DFT results

| crystal | space group | system | functional | remark | E<sub>surf</sub> [J/m2] |
|---|---|---|---|---|---|
| MnCoPt<sub>2</sub>Ni<sub>2</sub>(001) | P2/m | t<sub>film</sub> = 12.7 Å | GGA-PBEsol | - | 1.65 |
| LaZn<sub>3</sub>Si(100) | I4mm | t<sub>film</sub> = 4.2 Å | MACE-MPA-0 (machine-learned potential) | - | 1.04 |
| Nb<sub>2</sub>Mo<sub>2</sub>CN<sub>3</sub>(110) | P2/m | t<sub>film</sub> = 12.7 Å | r2SCAN+rVV10 | - | 2.85 |
| Lu<sub>2</sub>Cu<sub>2</sub>In(100) | P4/mbm | t<sub>film</sub> = 3.6 Å | r²SCAN | - | 1.45 |
| Ti<sub>2</sub>Pd<sub>2</sub>GaSb(110) | I-42d | t<sub>film</sub> = 4.3 Å | r²SCAN | doubtful: it includes the strain energy of another functional's geometry | 1.60 |
| ScZrPSe(11-20) | R3m | t<sub>film</sub> = 9.2 Å | GGA-PBEsol | - | 1.49 |
| NbRhNi(100) | Amm2 | t<sub>film</sub> = 13.5 Å | r²SCAN | - | 2.47 |
| Sr<sub>2</sub>PtI(010) | P2<sub>1</sub>/m | t<sub>film</sub> = 8.9 Å | r²SCAN | - | 0.57 |
| Y2Zn6Ge3 | P-62m | (10-10) surface, 12.9 Å film | vdW-DF-cx | doubtful: it includes the strain energy of another functional's geometry | 1.40 |
| Ru6Pt | R-3m | (11-20) surface, 4.0 Å film | r²SCAN | - | 2.81 |
| Rb<sub>3</sub>As<sub>2</sub>(110) | C2/c | t<sub>film</sub> = 12.6 Å | r²SCAN | - | 0.23 |
| Ir<sub>5</sub>Rh<sub>4</sub>(001) | I4/mmm | t<sub>film</sub> = 3.8 Å | r²SCAN | - | 2.91 |